r2SCAN molecular dynamics run on (111) surface of copper, initially bare, with 1.5 oxygen atoms added per square nanometer, recoil ejection of Cu from the surface, outward kick perpendicular to the surface on the Cu atom (9 Cu-Cu plus 1 Cu-O surface bonds, 1.09 Å below the top atom), 0.66 nm² supercell at 0 K, one trajectory after 6.243 eV recoil finished: potential energy gain after 114.45 fs = 4.82 eV, potential energy gain after 156.45 fs = 5.25 eV
r2SCAN molecular dynamics run on Ru(0001), with a quarter layer of O in hcp hollows (2×2), recoil ejection of O from the surface, kick 25° from the outward normal at a random open azimuth to the O atom, which has 3 O-Ru bonds to the surface and is outermost, 1.01 nm² cell at 0 K, one trajectory after a recoil of 7.612 eV finished: potential energy gain after 6.8 fs = 1.59 eV, potential energy gain after 13.69 fs = 3.58 eV, potential energy gain after 25.16 fs = 4.86 eV, potential energy gain after 38.81 fs = 5.45 eV, potential energy gain after 59.79 fs = 5.77 eV
r2SCAN molecular dynamics run on p(2×2) asymmetric-dimer model of clean Si(100), one impact of a neutral 25 eV Br atom, incidence: normal, impact parameters: 1.79 Å (first-layer Si) and 0.84 Å (Si, 1.4 Å deep), slab temperature: 0 K, depth origin: topmost host atom, positive downward (remark: one trajectory, not a mean) finished: potential energy gain after 41.1 fs = 1.83 eV, potential energy gain after 50.6 fs = 3.36 eV, potential energy gain after 166.2 fs = 18.05 eV, potential energy gain after 361.2 fs = 11.00 eV, potential energy gain after 511.2 fs = 9.12 eV, potential energy gain after 694.2 fs = 5.70 eV
r2SCAN molecular dynamics run on fluorinated monoclinic HfO2(-111), with 18.3 F per nm², then modified (O replaced by 2 F: 2.3 per nm²), recoil ejection of HfF2 from the surface, kick along the outward normal to the group HfF2 as a whole, which has 5 Hf-F bonds to the surface and whose Hf lies 1.52 Å below the highest atom, 1.31 nm² cell at 0 K, one trajectory after a recoil of 10.04 eV (remark: may be off, as the trajectory didn't conserve energy well) finished: potential energy gain after 20.04 fs = 1.35 eV, potential energy gain after 38.04 fs = 2.90 eV, potential energy gain after 59.04 fs = 4.01 eV, potential energy gain after 89.04 fs = 4.90 eV, potential energy gain after 130.93 fs = 4.63 eV, potential energy gain after 177.77 fs = 5.26 eV
r2SCAN molecular dynamics run on initially bare Mo(100), then modified (added N: 10.1 per nm²), recoil ejection of Mo from the surface, kick along the outward normal to the Mo atom, which has 9 Mo-Mo and 4 Mo-N bonds to the surface and lies 0.25 Å below the highest atom, 0.79 nm² cell at 0 K, one trajectory after a recoil of 7.634 eV finished: potential energy gain after 14.73 fs = 1.18 eV, potential energy gain after 27.81 fs = 2.47 eV, potential energy gain after 47.46 fs = 4.34 eV, potential energy gain after 69.92 fs = 5.43 eV, potential energy gain after 97.99 fs = 5.93 eV, potential energy gain after 131.67 fs = 6.48 eV
r2SCAN molecular dynamics run on amorphous SiO2 with a free OH surface concentration of 1.4 × 10¹⁴ cm⁻², one impact of a neutral 25 eV H atom, projectile launched perpendicular to the surface, aimed to miss oxygen 0.6 Å deep by 0.34 Å and silicon 1.2 Å deep by 1.46 Å, 0 K substrate, depths taken from the highest host atom, negative above it (remark: one trajectory, not a mean; a learned potential made the glass) finished: potential energy gain after 0.1 fs = -0.02 eV, potential energy gain after 1 fs = 0.04 eV, potential energy gain after 2 fs = 0.48 eV, potential energy gain after 2.9 fs = 1.70 eV, potential energy gain after 3.8 fs = 15.07 eV, potential energy gain after 4.1 fs = 10.38 eV
r2SCAN molecular dynamics run on p(2×2)-reconstructed Ge(100) slab (initially adsorbate-free, tilted dimers) with F added at a surface density of 12.5 nm⁻², recoil ejection of F from the surface, 5.395 eV primary knock-on atom F in the topmost position, 1 F–Ge bond to the slab, directed along the normal toward vacuum, 1.28 nm² cell, 0 K, one simulation finished: potential energy gain after 7.74 fs = 1.71 eV, potential energy gain after 17.82 fs = 3.37 eV, potential energy gain after 31.9 fs = 4.18 eV, potential energy gain after 47.17 fs = 4.52 eV, potential energy gain after 70.05 fs = 4.65 eV
r2SCAN molecular dynamics run on amorphous Al2O3 with fluorine, reconstructed, one impact of a neutral 15 eV Ar atom, perpendicular impact 0.1 Å from the topmost atom (F), trajectory 0.07 Å from F at +1.3 Å relative to the top and 0.98 Å from Al at the top, substrate T = 0 K, depth referenced to the highest host atom, negative values above it (remark: the total energy wasn't well conserved; one trajectory, not a mean; a learned potential made the glass) finished: potential energy gain after 397.9 fs = 5.22 eV, potential energy gain after 439.9 fs = 4.95 eV